Calculated properties

amorphous InGaZnO4 (cooled at 3 K/ps), Ga atom (bonded to 4 O; 2.87 Å from the defect) at interstitial H (charge -1; as a hydroxyl; nearest metals Zn at 2.5 Å, In at 2.6 Å, In at 2.7 Å, In at 2.7 Å and In at 2.7 Å) by DFT-r2SCAN (remark: not checked against measurements; a learned potential made the glass; metals trap two of the electrons, and in HSE06 such forms are almost never as stable as charge +1; includes a lasting rearrangement of the glass; without the cell's charged background, about 0.2 eV higher per unit of positive charge; with the core hole its sign may differ) → initial-state Ga 1s binding-energy shift (relative to its element's mean in the defect-free film) 0.03 eV, initial-state Ga 1s binding-energy shift (relative to the same atom without the defect) 0.14 eV
amorphous Ga-Zn-O with Ga:Zn = 2:1, Ga atom (bonded to 4 O; 3.20 Å from the defect) at an O vacancy (charge +2; the missing O was bonded to 2 Ga and 1 Zn; nearest metals Zn at 2.6 Å, Zn at 3.0 Å, Ga at 3.1 Å, Ga at 3.2 Å and Ga at 3.6 Å) by DFT-r2SCAN (remark: not checked against measurements; a learned potential made the glass; without the cell's charged background, about 0.2 eV higher per unit of positive charge; with the core hole its sign may differ) → initial-state Ga 1s binding-energy shift (relative to its element's mean in the defect-free film) 0.38 eV, initial-state Ga 1s binding-energy shift (relative to the same atom without the defect) 0.04 eV
amorphous In-Ga-Zn oxide (In:Ga:Zn = 3:2:1), Ga atom (neighbours O at 1.85, 1.91, 2.04 and 2.09 Å; H at 1.62 Å; nearest metal In at 3.07 Å; 1.62 Å from the defect) at an O vacancy holding one H (charge -1; as H on metal; the missing O was bonded to 2 In and 1 Ga; nearest metals Ga at 1.9 Å, In at 2.3 Å, In at 2.3 Å, In at 3.3 Å and In at 3.5 Å) by DFT-r2SCAN (remark: not checked against measurements; a learned potential made the glass; it may ionize in a larger cell; metals trap two of the electrons, and in HSE06 such forms are almost never as stable as charge +1; without the cell's charged background, about 0.2 eV higher per unit of positive charge; with the core hole its sign may differ) → initial-state Ga 1s binding-energy shift (relative to its element's mean in the defect-free film) 0.01 eV, initial-state Ga 1s binding-energy shift (relative to the same atom without the defect) 0.45 eV
amorphous Ga2O3, Ga atom (with a share of the trapped electrons; neighbours O at 1.80, 1.83, 1.85 and 1.88 Å; nearest metal Ga at 2.90 Å; 2.29 Å from the defect) at an O vacancy (charge 0; the missing O was bonded to 4 Ga; nearest metals Ga at 2.0 Å, Ga at 2.1 Å, Ga at 2.3 Å, Ga at 2.3 Å and Ga at 3.1 Å) by DFT-r2SCAN (remark: not checked against measurements; a learned potential made the glass; with the core hole its sign may differ) → initial-state Ga 1s binding-energy shift (relative to its element's mean in the defect-free film) 0.21 eV, initial-state Ga 1s binding-energy shift (relative to the same atom without the defect) 0.34 eV